Simulation summary

Crystal & Case & Functional & Remark & Result \\
\hline
aminated m-HfO2(001) (3.8 bridging NH2/nm², 3.8 bridging OH/nm²) & etch step *Hf + *OH + HF(g) + H2O(g) → *Hf-F + H2O(g) + H2O(g) (HF turning OH into H2O, with H2O as the proton's relay), 1.06 nm² slab cell & ωB97M-V//r2SCAN+rVV10 & not checked against measurements; other bonds change too; the surface is metastable, as it has a lower form & energy of reaction between the separated reactants and the separated products -0.29 eV; reaction energy before product desorption, relative to the separated reactants -1.92 eV; combined desorption energy of the two gas-phase products 1.63 eV \\
a-SiO2 with 4.1 Si-CH3 groups/nm² & etch step (*O)2Si(CH3)2 + HCl(g) → (*O)SiCl(CH3)2 + *OH (HCl breaking the Si-O back bond), Si site with initial bond lengths Si-O 1.64, 1.65 Å and Si-C 1.84, 1.85 Å, breaking the 1.65 Å bond, 1.45 nm² cell & HSE06-D3(BJ)//r2SCAN+rVV10 with a CCSD(T) cluster correction & not checked against measurements; may include the release of crowding strain; one patch of a glass that a learned potential made; one site of one small amorphous model & reaction energy ΔE_r (product relative to isolated reactants) 0.46 eV \\